Relaxed structures from a DFT study of F at the coincidence interface of Ru(0001) with β-Si3N4(0001)

They can include metastable forms and reference structures, such as a clean host or a free molecule. Learned potentials proposed many of the starting structures, and made any amorphous part.

A periodic cell (FN96Ru150Si72), relaxed in r2SCAN with the first 67 atoms held:
319
Lattice="13.5215 0 0 -6.7608 11.71 0 0 0 24.551" pbc="T T T"
Ru 2.24 0.791 0.638
Ru 4.955 5.45 0.638
Ru -3.128 5.488 0.618
Ru -0.438 5.472 0.638
Ru 6.314 7.772 0.618
Ru -3.189 10.163 0.618
Ru 4.944 0.763 0.735
Ru -0.457 0.888 0.662
Ru -1.814 3.144 0.735
Ru 6.22 3.066 0.662
Ru 9.002 3.11 0.68
Ru 7.588 5.405 0.707
Ru -1.715 7.775 0.707
Ru 0.995 7.759 0.662
Ru 3.627 7.806 0.735
Ru -0.434 10.147 0.68
Ru -5.877 10.243 0.707
Ru 4.95 10.166 0.68
Ru 7.614 0.785 0.839
Ru 10.392 0.82 0.839
Ru 3.578 3.05 0.823
Ru 0.849 3.183 0.823
Ru 2.329 5.48 0.823
Ru -4.508 7.808 0.788
Ru 2.273 10.108 0.839
N 11.282 1.07 21.818
N 2.063 1.39 21.819
N 6.953 1.432 21.818
N 4.525 4.998 21.819
N 0.169 5.326 21.819
N 8.827 5.316 21.804
N -2.257 8.893 21.804
N 2.044 9.211 21.818
N 6.948 9.215 21.804
Si 9.543 3.704 21.879
Si -1.563 5.524 21.944
Si 5.563 6.399 21.944
Si 5.194 9.401 21.879
Si -1.219 10.318 21.879
Si -4.003 11.5 21.944
N 4.497 0.027 22.009
Si 5.221 1.648 21.953
Si -1.186 2.462 21.953
N -2.228 3.9 22.009
Si 2.723 7.603 21.953
N 4.488 7.787 22.009
N 9.013 0.001 23.216
Si 10.805 0.17 23.215
Si 7.971 1.469 23.215
N 8.974 2.833 23.203
N 2.252 3.904 23.213
Si 8.375 6.158 23.232
N -4.508 7.808 23.184
Si -2.761 8.08 23.232
Si 7.904 9.185 23.232
Si 1.502 10.075 23.215
N -0.181 10.261 23.203
N 4.724 10.329 23.203
Si 1.597 2.174 23.281
Si 4.079 4.202 23.281
Si 1.082 5.337 23.281
N -0.166 2.264 23.372
N 4.882 2.631 23.372
N -2.109 6.414 23.38
N 6.606 6.427 23.38
N 2.041 6.818 23.372
N -4.501 10.583 23.38
Ru 10.339 3.929 2.736
Ru 4.984 8.609 2.739
Ru -1.804 10.907 2.736
Ru 3.598 1.517 2.808
Ru 0.915 1.551 2.778
Ru 6.289 1.577 2.788
Ru 11.734 1.587 2.786
Ru -0.494 3.95 2.804
Ru 2.254 3.913 2.819
Ru 4.968 3.935 2.78
Ru 7.649 3.898 2.764
Ru -1.827 6.245 2.844
Ru 9.011 6.21 2.758
Ru 0.877 6.253 2.779
Ru 3.656 6.271 2.809
Ru 6.312 6.277 2.841
Ru -3.117 8.616 2.757
Ru -0.433 8.595 2.765
Ru 2.257 8.574 2.786
Ru 7.625 8.621 2.758
Ru -4.486 10.925 2.841
Ru 6.3 10.955 2.76
Ru 8.992 1.592 2.862
Ru 0.894 10.909 2.863
Ru 3.631 10.948 2.86
Ru -0.457 0.801 4.918
Ru 2.249 0.794 4.905
Ru 4.959 0.787 4.935
Ru 7.642 0.794 4.932
Ru 10.365 0.812 4.924
Ru 0.886 3.137 4.92
Ru 3.615 3.133 4.926
Ru 6.306 3.136 4.929
Ru 11.704 3.142 4.93
Ru 9.01 3.16 4.922
Ru -0.455 5.487 4.909
Ru 2.251 5.496 4.928
Ru 4.961 5.48 4.914
Ru 7.663 5.474 4.908
Ru 10.352 5.473 4.923
Ru -4.511 7.823 4.905
Ru -1.803 7.831 4.906
Ru 0.899 7.823 4.928
Ru 3.607 7.831 4.932
Ru 6.302 7.833 4.914
Ru 4.97 10.149 4.919
Ru -3.143 10.16 4.921
Ru -0.474 10.155 4.926
Ru 2.257 10.15 4.934
Ru 7.651 10.165 4.901
Ru 2.255 3.933 7.044
Ru 9.013 6.289 7.05
Ru 7.665 8.598 7.048
Ru 6.299 10.951 7.045
Ru 0.905 1.599 7.076
Ru 3.61 1.608 7.092
Ru 6.309 1.608 7.093
Ru 9.011 1.593 7.084
Ru 11.726 1.585 7.073
Ru -0.437 3.92 7.087
Ru 4.952 3.926 7.092
Ru 7.665 3.929 7.073
Ru 10.368 3.92 7.067
Ru -1.803 6.28 7.083
Ru 0.906 6.272 7.095
Ru 3.586 6.269 7.1
Ru 6.313 6.274 7.088
Ru -3.177 8.607 7.054
Ru -0.455 8.621 7.074
Ru 2.232 8.606 7.09
Ru 4.939 8.613 7.073
Ru -4.511 10.953 7.067
Ru -1.797 10.967 7.072
Ru 0.892 10.96 7.089
Ru 3.594 10.954 7.073
Ru 2.247 0.831 9.149
Ru 7.627 10.128 9.127
Ru -3.158 10.162 9.148
Ru -0.433 0.815 9.187
Ru 7.658 0.829 9.22
Ru 10.362 0.81 9.19
Ru 4.958 0.88 9.216
Ru -1.756 3.127 9.195
Ru 9.01 3.145 9.212
Ru -3.175 5.506 9.152
Ru -0.433 5.485 9.166
Ru 4.935 5.479 9.166
Ru 7.719 5.488 9.16
Ru -4.525 7.844 9.248
Ru 3.546 7.819 9.226
Ru -1.833 7.892 9.16
Ru 6.307 7.865 9.172
Ru -0.45 10.184 9.215
Ru 2.23 10.175 9.22
Ru 4.926 10.177 9.177
Ru 0.906 3.127 9.252
Ru 3.634 3.167 9.271
Ru 6.323 3.19 9.251
Ru 2.226 5.516 9.268
Ru 0.861 7.838 9.253
Ru -1.841 6.303 11.12
Ru 6.344 6.298 11.111
Ru -4.53 10.896 11.095
Ru 11.714 1.479 11.246
Ru 10.494 3.954 11.21
Ru 3.537 10.987 11.227
Ru 6.334 10.965 11.163
Ru -1.882 11.06 11.224
Ru 0.965 1.544 11.329
Ru 9.044 1.546 11.274
Ru 6.42 1.67 11.294
Ru 2.257 3.939 11.261
Ru 7.686 4.042 11.345
Ru 9.037 6.219 11.312
Ru -0.553 8.592 11.336
Ru 4.898 8.56 11.276
Ru -3.123 8.668 11.321
Ru 2.128 8.697 11.301
Ru 0.92 11.02 11.269
Ru 3.552 1.672 11.39
Ru -0.347 3.924 11.369
Ru 4.97 4.025 11.36
Ru 0.822 6.242 11.352
Ru 3.552 6.21 11.379
Ru 7.588 8.652 11.377
N 2.102 1.354 13.209
N 4.522 5.03 13.228
N 8.657 5.248 13.215
N 0.175 5.275 13.207
N -2.145 8.738 13.232
F 6.4 11.181 13.22
N 11.206 1.214 13.289
N 6.811 1.342 13.319
Si 5.097 1.514 13.332
Si -1.243 2.57 13.319
Si 9.377 3.683 13.306
N 11.139 3.961 13.348
Si -1.56 5.561 13.276
Si 5.646 6.402 13.303
Si 2.902 7.562 13.348
N 7.095 8.877 13.343
N 2.124 9.086 13.324
Si -1.16 10.144 13.318
Si -4.071 11.398 13.288
N 4.657 7.899 13.366
Si 5.51 9.564 13.367
N -2.269 11.532 13.358
N 2.259 3.873 14.507
Si 10.761 0.205 14.617
Si 7.915 1.358 14.629
Si 1.564 2.262 14.601
Si 3.998 4.093 14.614
Si 1.219 5.279 14.613
Si 1.594 10.037 14.637
N 2.246 11.676 14.56
N -0.188 2.476 14.699
N 4.672 2.466 14.723
N 8.927 2.803 14.71
Si 8.296 6.145 14.656
N -1.983 6.352 14.746
N 2.284 6.678 14.722
N -4.42 7.704 14.667
Si -2.699 7.919 14.66
Si 8.061 9.1 14.705
N -0.161 10.207 14.711
N 4.703 10.288 14.728
N -4.518 10.578 14.748
N 6.572 6.314 14.766
N 11.271 1.02 16.101
N 2.014 1.397 16.084
N 6.971 1.397 16.118
Si 5.219 1.597 16.144
Si -1.204 2.434 16.131
Si 9.505 3.672 16.124
N 11.272 3.857 16.108
N 4.509 4.907 16.099
N 0.246 5.303 16.096
N 8.792 5.281 16.109
Si -1.514 5.468 16.148
Si 2.751 7.582 16.149
N 4.507 7.769 16.126
N -2.217 8.814 16.102
N 2.035 9.194 16.121
N 6.995 9.19 16.122
Si 5.223 9.39 16.128
Si -1.198 10.254 16.124
Si -4.013 11.492 16.137
N -2.25 11.685 16.11
Si 5.546 6.338 16.153
Si 10.777 0.165 17.533
Si 7.97 1.398 17.542
Si 1.54 2.259 17.529
N 2.257 3.874 17.522
Si 4.011 4.066 17.54
Si 1.22 5.302 17.541
Si 8.306 6.164 17.535
N 9.023 7.782 17.544
Si -2.74 7.967 17.534
Si 1.546 10.068 17.54
N 2.258 11.685 17.531
N -0.218 2.431 17.571
N 4.741 2.46 17.582
N 9.005 2.834 17.562
N 6.541 6.328 17.587
N -2.005 6.353 17.574
N 2.242 6.742 17.589
Si 7.976 9.209 17.552
N -0.215 10.251 17.559
N 4.748 10.264 17.56
N -4.517 10.654 17.585
N 11.29 1.018 18.974
N 2.017 1.406 18.981
N 6.983 1.436 18.984
Si 5.222 1.605 19.029
Si -1.205 2.458 19.019
Si 9.517 3.696 18.992
N 11.274 3.887 19.028
N 4.52 4.923 18.981
N 0.226 5.329 18.984
N 8.783 5.306 18.976
Si -1.534 5.502 19.024
Si 5.551 6.361 19.024
Si 2.75 7.598 19.029
N 4.509 7.787 19.036
N -2.231 8.825 18.968
N 2.014 9.207 18.986
N 6.985 9.238 18.984
Si 5.222 9.405 18.997
Si -1.21 10.272 18.991
Si -4.009 11.508 19.023
N -2.254 11.698 19.032
Si 10.778 0.175 20.406
Si 7.978 1.429 20.41
Si 1.538 2.278 20.413
N 9.021 2.857 20.425
N 2.254 3.896 20.443
Si 4.012 4.087 20.419
Si 1.21 5.323 20.42
Si 8.298 6.188 20.396
N 9.017 7.8 20.425
Si -2.75 7.985 20.399
Si 7.98 9.227 20.405
Si 1.529 10.087 20.406
N -0.229 10.275 20.422
N 4.732 10.267 20.421
N 2.254 11.704 20.44
N -0.217 2.453 20.467
N 4.737 2.479 20.47
N -2.027 6.374 20.465
N 6.542 6.365 20.469
N 2.24 6.754 20.476
N -4.509 10.659 20.471

A periodic cell (FN96Ru149Si72), relaxed in r2SCAN with the first 67 atoms held:
318
Lattice="13.5215 0 0 -6.7608 11.71 0 0 0 24.551" pbc="T T T"
Ru 2.24 0.791 0.638
Ru 4.955 5.45 0.638
Ru -3.128 5.488 0.618
Ru -0.438 5.472 0.638
Ru 6.314 7.772 0.618
Ru -3.189 10.163 0.618
Ru 4.944 0.763 0.735
Ru -0.457 0.888 0.662
Ru -1.814 3.144 0.735
Ru 6.22 3.066 0.662
Ru 9.002 3.11 0.68
Ru 7.588 5.405 0.707
Ru -1.715 7.775 0.707
Ru 0.995 7.759 0.662
Ru 3.627 7.806 0.735
Ru -0.434 10.147 0.68
Ru -5.877 10.243 0.707
Ru 4.95 10.166 0.68
Ru 7.614 0.785 0.839
Ru 10.392 0.82 0.839
Ru 3.578 3.05 0.823
Ru 0.849 3.183 0.823
Ru 2.329 5.48 0.823
Ru -4.508 7.808 0.788
Ru 2.273 10.108 0.839
N 11.282 1.07 21.818
N 2.063 1.39 21.819
N 6.953 1.432 21.818
N 4.525 4.998 21.819
N 0.169 5.326 21.819
N 8.827 5.316 21.804
N -2.257 8.893 21.804
N 2.044 9.211 21.818
N 6.948 9.215 21.804
Si 9.543 3.704 21.879
Si -1.563 5.524 21.944
Si 5.563 6.399 21.944
Si 5.194 9.401 21.879
Si -1.219 10.318 21.879
Si -4.003 11.5 21.944
N 4.497 0.027 22.009
Si 5.221 1.648 21.953
Si -1.186 2.462 21.953
N -2.228 3.9 22.009
Si 2.723 7.603 21.953
N 4.488 7.787 22.009
N 9.013 0.001 23.216
Si 10.805 0.17 23.215
Si 7.971 1.469 23.215
N 8.974 2.833 23.203
N 2.252 3.904 23.213
Si 8.375 6.158 23.232
N -4.508 7.808 23.184
Si -2.761 8.08 23.232
Si 7.904 9.185 23.232
Si 1.502 10.075 23.215
N -0.181 10.261 23.203
N 4.724 10.329 23.203
Si 1.597 2.174 23.281
Si 4.079 4.202 23.281
Si 1.082 5.337 23.281
N -0.166 2.264 23.372
N 4.882 2.631 23.372
N -2.109 6.414 23.38
N 6.606 6.427 23.38
N 2.041 6.818 23.372
N -4.501 10.583 23.38
Ru 10.337 3.924 2.738
Ru 4.982 8.603 2.738
Ru -1.808 10.902 2.736
Ru 0.912 1.545 2.777
Ru 3.593 1.51 2.807
Ru 6.286 1.575 2.789
Ru 11.732 1.581 2.786
Ru -0.496 3.943 2.805
Ru 2.251 3.908 2.821
Ru 4.966 3.929 2.78
Ru 7.646 3.893 2.762
Ru -1.832 6.239 2.846
Ru 0.874 6.247 2.78
Ru 9.006 6.205 2.757
Ru 3.655 6.266 2.807
Ru -3.123 8.609 2.759
Ru -0.436 8.589 2.763
Ru 2.257 8.567 2.788
Ru 7.623 8.614 2.756
Ru -4.49 10.918 2.845
Ru 6.298 10.949 2.762
Ru 8.99 1.587 2.861
Ru 6.31 6.273 2.855
Ru 0.89 10.904 2.862
Ru 3.63 10.941 2.86
Ru 2.242 0.782 4.907
Ru 4.953 0.777 4.935
Ru 7.636 0.785 4.93
Ru 10.362 0.8 4.927
Ru 13.06 0.788 4.919
Ru 0.88 3.121 4.921
Ru 3.61 3.118 4.926
Ru 6.303 3.126 4.944
Ru 9.003 3.148 4.925
Ru 11.698 3.127 4.931
Ru -0.463 5.473 4.909
Ru 2.244 5.486 4.926
Ru 4.957 5.469 4.916
Ru 7.654 5.462 4.912
Ru 10.344 5.461 4.925
Ru -1.811 7.82 4.907
Ru 0.893 7.81 4.926
Ru 6.294 7.822 4.921
Ru 9.002 7.808 4.929
Ru -3.152 10.147 4.923
Ru -0.481 10.143 4.922
Ru 2.253 10.138 4.928
Ru 4.964 10.138 4.921
Ru 7.645 10.149 4.905
Ru 3.602 7.817 4.95
Ru 2.241 3.912 7.046
Ru 0.893 1.575 7.083
Ru 3.599 1.587 7.091
Ru 6.299 1.592 7.096
Ru 9.005 1.572 7.08
Ru 11.726 1.557 7.074
Ru -0.445 3.9 7.086
Ru 4.941 3.917 7.097
Ru 7.658 3.928 7.082
Ru 10.364 3.894 7.071
Ru 3.583 6.244 7.093
Ru -1.817 6.262 7.081
Ru 0.892 6.252 7.089
Ru 6.301 6.254 7.105
Ru 8.993 6.26 7.059
Ru -3.187 8.589 7.063
Ru -0.467 8.604 7.066
Ru 2.219 8.589 7.091
Ru 4.941 8.59 7.089
Ru 7.65 8.576 7.051
Ru -4.524 10.933 7.079
Ru -1.808 10.948 7.066
Ru 0.881 10.938 7.079
Ru 3.582 10.934 7.073
Ru 6.295 10.938 7.051
Ru 10.338 5.466 9.143
Ru -3.172 10.142 9.148
Ru 7.603 10.108 9.135
Ru -0.44 0.767 9.23
Ru 2.24 0.803 9.164
Ru 7.65 0.802 9.198
Ru 10.354 0.781 9.2
Ru 4.947 0.859 9.211
Ru -1.752 3.084 9.198
Ru 3.61 3.146 9.246
Ru 9.014 3.123 9.191
Ru 6.308 3.178 9.243
Ru -0.456 5.467 9.165
Ru 4.969 5.489 9.193
Ru 7.646 5.511 9.223
Ru 0.837 7.815 9.246
Ru 3.524 7.77 9.204
Ru 6.302 7.778 9.197
Ru -1.839 7.872 9.152
Ru -0.459 10.167 9.214
Ru 2.216 10.154 9.204
Ru 4.933 10.185 9.171
Ru 0.89 3.097 9.254
Ru 2.204 5.488 9.254
Ru 8.984 7.8 9.255
Ru -1.889 6.293 11.121
Ru -4.553 10.845 11.116
Ru 9.007 1.572 11.236
Ru 2.241 3.917 11.25
Ru 10.502 3.896 11.217
Ru 4.835 8.582 11.178
Ru 3.56 10.908 11.226
Ru -1.905 11.046 11.217
Ru 11.706 1.425 11.277
Ru 6.414 1.646 11.283
Ru 7.724 3.937 11.28
Ru 4.958 3.979 11.309
Ru 3.5 6.209 11.33
Ru 9.097 6.177 11.33
Ru -3.124 8.65 11.315
Ru -0.566 8.577 11.335
Ru 2.109 8.675 11.287
Ru 7.608 8.658 11.303
Ru 6.346 10.894 11.273
Ru 0.92 11.005 11.263
Ru 0.971 1.514 11.356
Ru 3.584 1.7 11.376
Ru -0.348 3.894 11.374
Ru 0.819 6.223 11.351
F 6.637 6.51 12.172
N 2.122 1.39 13.215
N 4.632 5.011 13.193
N 0.169 5.286 13.218
N 8.7 5.297 13.236
N -2.124 8.762 13.222
N 11.366 1.19 13.324
N 6.834 1.35 13.318
Si 5.125 1.527 13.33
Si -1.184 2.6 13.324
Si 9.386 3.723 13.311
Si -1.564 5.577 13.279
Si 2.856 7.533 13.314
N 4.643 7.829 13.293
N 2.171 9.1 13.328
N 7.026 9.278 13.263
Si 5.335 9.494 13.304
Si -1.131 10.165 13.303
Si -4.046 11.443 13.273
N 11.157 3.963 13.353
Si 5.616 6.39 13.399
N -2.248 11.551 13.353
N 2.301 3.909 14.49
N 2.281 11.7 14.544
Si 10.797 0.235 14.615
Si 7.94 1.376 14.622
Si 1.602 2.299 14.611
Si 4.045 4.114 14.596
Si 1.225 5.291 14.612
N -4.47 7.799 14.598
Si -2.719 7.964 14.639
Si 1.619 10.058 14.625
N -0.144 2.528 14.722
N 4.698 2.485 14.718
N 8.947 2.825 14.709
Si 8.324 6.202 14.66
N -2.018 6.381 14.743
N 2.29 6.689 14.724
Si 8.02 9.225 14.658
N -0.138 10.224 14.705
N 4.763 10.332 14.695
N -4.505 10.646 14.744
N 6.588 6.387 14.789
N 11.296 1.04 16.105
N 2.046 1.433 16.093
N 6.992 1.414 16.111
Si 5.242 1.616 16.14
Si -1.182 2.464 16.135
Si 9.518 3.699 16.121
N -2.238 3.882 16.108
N 4.539 4.933 16.092
N 0.25 5.329 16.092
N 8.806 5.32 16.107
Si -1.513 5.498 16.141
Si 2.761 7.608 16.141
N 4.52 7.804 16.111
N -2.221 8.84 16.09
N 2.057 9.222 16.114
N 7.004 9.237 16.104
Si 5.246 9.427 16.118
Si -1.183 10.271 16.115
Si -3.988 11.528 16.14
N -2.227 11.707 16.107
Si 5.559 6.376 16.18
Si 10.788 0.188 17.532
Si 7.982 1.418 17.538
Si 1.554 2.284 17.535
N 2.269 3.9 17.515
Si 4.025 4.086 17.532
Si 1.226 5.326 17.537
Si 8.318 6.187 17.541
N -4.49 7.803 17.525
Si -2.731 7.988 17.526
Si 7.99 9.234 17.538
Si 1.556 10.086 17.538
N 2.269 11.704 17.526
N -0.205 2.453 17.579
N 4.757 2.48 17.576
N 9.012 2.858 17.557
N -1.998 6.375 17.573
N 6.553 6.357 17.601
N 2.254 6.763 17.58
N -0.205 10.26 17.554
N 4.757 10.285 17.55
N -4.505 10.678 17.577
N 4.514 0.001 19.027
N 11.297 1.031 18.977
N 2.027 1.422 18.983
N 6.991 1.448 18.979
Si 5.231 1.618 19.025
Si -1.198 2.471 19.023
Si 9.524 3.709 18.992
N -2.24 3.901 19.027
N 4.528 4.936 18.98
N 0.233 5.346 18.979
N 8.79 5.321 18.976
Si -1.527 5.516 19.021
Si 5.556 6.375 19.034
Si 2.755 7.612 19.027
N 4.515 7.8 19.03
N -2.228 8.839 18.966
N 2.022 9.221 18.982
N 6.993 9.253 18.971
Si 5.23 9.419 18.99
Si -1.203 10.283 18.987
Si -4.002 11.522 19.023
N 9.018 -0.001 20.438
Si 10.781 0.18 20.405
Si 7.98 1.435 20.409
Si 1.542 2.285 20.417
N 9.023 2.864 20.421
N 2.257 3.903 20.44
Si 4.014 4.093 20.416
Si 1.212 5.33 20.419
Si 8.303 6.195 20.4
N -4.503 7.807 20.419
Si -2.747 7.992 20.396
Si 7.98 9.235 20.401
Si 1.532 10.092 20.407
N -0.227 10.28 20.421
N 4.737 10.273 20.417
N -0.213 2.461 20.47
N 4.741 2.485 20.467
N -2.024 6.38 20.463
N 6.545 6.372 20.473
N 2.244 6.762 20.47
N -4.507 10.666 20.466

A periodic cell (FN96Ru149Si72), relaxed in r2SCAN with the first 67 atoms held:
318
Lattice="13.5215 0 0 -6.7608 11.71 0 0 0 24.551" pbc="T T T"
Ru 2.24 0.791 0.638
Ru 4.955 5.45 0.638
Ru -3.128 5.488 0.618
Ru -0.438 5.472 0.638
Ru 6.314 7.772 0.618
Ru -3.189 10.163 0.618
Ru 4.944 0.763 0.735
Ru -0.457 0.888 0.662
Ru -1.814 3.144 0.735
Ru 6.22 3.066 0.662
Ru 9.002 3.11 0.68
Ru 7.588 5.405 0.707
Ru -1.715 7.775 0.707
Ru 0.995 7.759 0.662
Ru 3.627 7.806 0.735
Ru -0.434 10.147 0.68
Ru -5.877 10.243 0.707
Ru 4.95 10.166 0.68
Ru 7.614 0.785 0.839
Ru 10.392 0.82 0.839
Ru 3.578 3.05 0.823
Ru 0.849 3.183 0.823
Ru 2.329 5.48 0.823
Ru -4.508 7.808 0.788
Ru 2.273 10.108 0.839
N 11.282 1.07 21.818
N 2.063 1.39 21.819
N 6.953 1.432 21.818
N 4.525 4.998 21.819
N 0.169 5.326 21.819
N 8.827 5.316 21.804
N -2.257 8.893 21.804
N 2.044 9.211 21.818
N 6.948 9.215 21.804
Si 9.543 3.704 21.879
Si -1.563 5.524 21.944
Si 5.563 6.399 21.944
Si 5.194 9.401 21.879
Si -1.219 10.318 21.879
Si -4.003 11.5 21.944
N 4.497 0.027 22.009
Si 5.221 1.648 21.953
Si -1.186 2.462 21.953
N -2.228 3.9 22.009
Si 2.723 7.603 21.953
N 4.488 7.787 22.009
N 9.013 0.001 23.216
Si 10.805 0.17 23.215
Si 7.971 1.469 23.215
N 8.974 2.833 23.203
N 2.252 3.904 23.213
Si 8.375 6.158 23.232
N -4.508 7.808 23.184
Si -2.761 8.08 23.232
Si 7.904 9.185 23.232
Si 1.502 10.075 23.215
N -0.181 10.261 23.203
N 4.724 10.329 23.203
Si 1.597 2.174 23.281
Si 4.079 4.202 23.281
Si 1.082 5.337 23.281
N -0.166 2.264 23.372
N 4.882 2.631 23.372
N -2.109 6.414 23.38
N 6.606 6.427 23.38
N 2.041 6.818 23.372
N -4.501 10.583 23.38
Ru 10.338 3.918 2.737
Ru 4.982 8.599 2.734
Ru -1.807 10.897 2.734
Ru 0.914 1.537 2.773
Ru 3.591 1.505 2.805
Ru 6.285 1.567 2.786
Ru 11.732 1.574 2.785
Ru -0.496 3.936 2.815
Ru 2.251 3.904 2.82
Ru 4.963 3.922 2.78
Ru 7.646 3.889 2.761
Ru -1.83 6.231 2.839
Ru 0.873 6.24 2.777
Ru 9.008 6.198 2.757
Ru 3.65 6.261 2.811
Ru 6.308 6.267 2.841
Ru -3.119 8.606 2.756
Ru -0.435 8.584 2.763
Ru 2.254 8.563 2.786
Ru 7.62 8.609 2.755
Ru -4.49 10.914 2.841
Ru 6.297 10.946 2.766
Ru 8.99 1.579 2.861
Ru 0.89 10.899 2.86
Ru 3.631 10.935 2.861
Ru 2.241 0.77 4.907
Ru 4.952 0.766 4.929
Ru 7.636 0.773 4.926
Ru 10.357 0.785 4.929
Ru 13.059 0.774 4.931
Ru 0.879 3.109 4.92
Ru 3.606 3.111 4.926
Ru 6.299 3.114 4.921
Ru 9.004 3.137 4.918
Ru 11.696 3.117 4.931
Ru 10.349 5.448 4.925
Ru -0.465 5.463 4.914
Ru 2.24 5.469 4.939
Ru 4.952 5.458 4.91
Ru 7.656 5.45 4.902
Ru -1.81 7.808 4.899
Ru 0.893 7.798 4.924
Ru 3.598 7.808 4.933
Ru 6.295 7.812 4.92
Ru 9.004 7.8 4.902
Ru -3.152 10.14 4.917
Ru -0.48 10.133 4.92
Ru 2.251 10.127 4.928
Ru 4.966 10.127 4.922
Ru 7.641 10.143 4.901
Ru 9.005 6.254 7.043
Ru -3.184 8.575 7.042
Ru 7.659 8.566 7.041
Ru 9.005 1.548 7.082
Ru 11.72 1.528 7.065
Ru 0.887 1.554 7.078
Ru 3.601 1.578 7.09
Ru 6.299 1.575 7.083
Ru -0.453 3.88 7.101
Ru 2.232 3.896 7.052
Ru 4.94 3.895 7.085
Ru 7.656 3.893 7.058
Ru 10.36 3.875 7.071
Ru -1.813 6.246 7.085
Ru 0.884 6.231 7.096
Ru 3.568 6.23 7.099
Ru 6.302 6.233 7.078
Ru -0.467 8.585 7.064
Ru 2.221 8.561 7.086
Ru 4.928 8.575 7.066
Ru -4.526 10.917 7.073
Ru -1.812 10.936 7.06
Ru 0.882 10.921 7.074
Ru 3.59 10.907 7.08
Ru 6.288 10.918 7.076
Ru 2.24 0.781 9.148
Ru 7.712 5.447 9.149
Ru 10.333 5.46 9.139
Ru 6.304 7.804 9.148
Ru -1.847 7.871 9.143
Ru -3.177 10.123 9.147
Ru 7.609 10.084 9.146
Ru 10.34 0.741 9.201
Ru 4.95 0.841 9.202
Ru 7.643 0.775 9.194
Ru -1.762 3.053 9.174
Ru 0.858 3.088 9.24
Ru 8.992 3.093 9.191
Ru 6.308 3.156 9.241
Ru -0.453 5.411 9.191
Ru 4.915 5.441 9.159
Ru 0.834 7.787 9.236
Ru 3.519 7.758 9.214
Ru 8.995 7.798 9.223
Ru -0.463 10.148 9.198
Ru 2.216 10.114 9.2
Ru 4.929 10.13 9.208
Ru 13.061 0.739 9.252
Ru 3.619 3.134 9.259
Ru 2.183 5.471 9.285
Ru 6.349 6.25 11.106
Ru -1.882 6.298 11.092
Ru -4.537 10.884 11.109
Ru 9.006 1.496 11.239
Ru 2.23 3.881 11.245
Ru 10.524 3.894 11.174
Ru 4.886 8.452 11.22
Ru 3.511 10.899 11.247
Ru -1.883 11.025 11.211
Ru 0.91 10.957 11.249
Ru 1.023 1.425 11.308
Ru 11.632 1.367 11.264
Ru 6.418 1.631 11.271
Ru 4.938 3.979 11.341
Ru 7.709 3.979 11.3
Ru 9.022 6.194 11.307
Ru -3.134 8.619 11.311
Ru -0.573 8.573 11.323
Ru 2.1 8.608 11.283
Ru 7.59 8.574 11.306
Ru 6.356 10.834 11.332
Ru 3.579 1.647 11.355
Ru 3.523 6.146 11.408
Ru 0.758 6.179 11.376
F -0.137 3.011 12.352
N 2.099 1.415 13.233
N 4.508 5.052 13.217
N 8.717 5.316 13.231
N -2.123 8.782 13.221
N 7.031 9.382 13.22
N 11.426 1.245 13.336
N 6.844 1.416 13.315
Si 5.134 1.572 13.324
Si 9.454 3.773 13.289
N -2.284 4.029 13.287
N 0.24 5.538 13.283
Si -1.48 5.653 13.259
Si 5.648 6.396 13.282
Si 2.907 7.581 13.346
N 2.174 9.133 13.318
Si 5.323 9.557 13.308
Si -1.13 10.185 13.307
Si -4.037 11.479 13.281
N -2.238 11.586 13.348
N 4.667 7.907 13.361
Si -1.234 2.677 13.523
N 9.061 0.035 14.532
N 2.261 3.942 14.533
Si 10.817 0.287 14.63
Si 7.959 1.427 14.608
Si 1.593 2.328 14.649
Si 3.998 4.141 14.618
Si 1.246 5.387 14.647
Si 8.307 6.226 14.64
N -4.484 7.83 14.578
Si -2.728 7.984 14.635
Si 8.021 9.267 14.636
Si 1.632 10.094 14.621
N 4.682 2.515 14.716
N 8.999 2.862 14.682
N -2.033 6.401 14.737
N 6.58 6.393 14.742
N -0.129 10.253 14.704
N 4.778 10.391 14.709
N -4.49 10.673 14.745
N -0.15 2.567 14.832
N 2.353 6.737 14.756
N 4.545 0.022 16.107
N 11.296 1.076 16.135
N 2.05 1.451 16.115
N 7.004 1.459 16.096
Si 5.248 1.646 16.132
Si 9.522 3.735 16.116
N -2.233 3.914 16.12
N 4.534 4.958 16.098
N 8.8 5.347 16.093
N 0.254 5.386 16.113
Si -1.509 5.537 16.138
Si 5.563 6.399 16.144
N 4.542 7.845 16.126
N -2.223 8.862 16.088
N 2.072 9.261 16.116
N 7.012 9.271 16.088
Si 5.258 9.462 16.12
Si -1.178 10.291 16.114
Si -3.977 11.55 16.147
Si -1.185 2.495 16.22
Si 2.79 7.65 16.163
N 9.028 0.018 17.531
Si 10.785 0.207 17.547
Si 7.985 1.445 17.532
N 9.015 2.884 17.548
N 2.271 3.923 17.529
Si 4.03 4.109 17.536
Si 1.231 5.356 17.549
Si 8.314 6.206 17.531
N -4.49 7.822 17.519
Si -2.732 8.008 17.525
Si 7.994 9.252 17.528
Si 1.559 10.11 17.541
Si 1.563 2.306 17.558
N -0.196 2.474 17.634
N 4.76 2.499 17.575
N -2.003 6.395 17.577
N 6.552 6.374 17.582
N 2.265 6.79 17.589
N -0.203 10.276 17.555
N 4.764 10.311 17.558
N -4.497 10.693 17.578
N 4.518 0.012 19.027
N 11.293 1.046 18.993
N 2.036 1.433 18.994
N 6.993 1.463 18.973
Si 5.232 1.631 19.021
Si 9.523 3.726 18.99
N -2.241 3.914 19.036
N 4.534 4.949 18.985
N 8.787 5.335 18.969
N 0.234 5.365 18.986
Si -1.527 5.532 19.021
Si 5.56 6.389 19.024
Si 2.761 7.629 19.036
N 4.52 7.815 19.036
N -2.228 8.852 18.968
N 2.026 9.238 18.984
N 6.997 9.265 18.964
Si 5.234 9.431 18.99
Si -1.202 10.294 18.988
Si -3.997 11.531 19.027
Si -1.2 2.485 19.056
N 9.016 0.005 20.441
Si 10.778 0.183 20.411
Si 7.979 1.442 20.407
Si 1.548 2.293 20.425
N 9.022 2.872 20.417
N 2.259 3.911 20.443
Si 4.018 4.099 20.416
Si 1.214 5.338 20.422
Si 8.302 6.2 20.399
N -4.503 7.812 20.417
Si -2.747 7.998 20.394
Si 7.981 9.239 20.398
Si 1.531 10.099 20.411
N -0.227 10.286 20.422
N 4.738 10.279 20.42
N -0.208 2.468 20.488
N 4.742 2.491 20.468
N -2.025 6.387 20.466
N 6.546 6.379 20.47
N 2.245 6.769 20.472
N -4.506 10.67 20.466
